DFT results

Compound	Functional	Remark	Result
interstitial H in non-crystalline In-Mg oxide of metal ratio In:Mg = 5:1	r2SCAN meta-GGA	a learned potential made the glass; not checked against measurements; the RPA puts such levels lower in energy	standard deviation over sites of the transition level (+1/-1, counting only the hydride at -1) 0.20 eV
V_O filled by one H in amorphous In-La-O, In:La = 5:1	r2SCAN meta-GGA	a learned potential made the glass; not checked against measurements; the RPA puts such levels lower in energy; some of its traps are shallow in r2SCAN, and may ionise in a larger cell	standard deviation over sites of the transition level (+1/-1) 0.34 eV; standard deviation over sites of the transition level (+1/-1, after any downhill hop at each charge) 0.24 eV
N-for-O substitution in amorphous In-Ga oxide with 1 In to every 5 Ga	HSE06 hybrid DFT	a learned potential made the glass; not checked against measurements, and a related check on crystals missed	standard deviation over sites of the transition level (+1/-1) 0.34 eV; standard deviation over sites of the transition level above valence band (+1/-1) 0.30 eV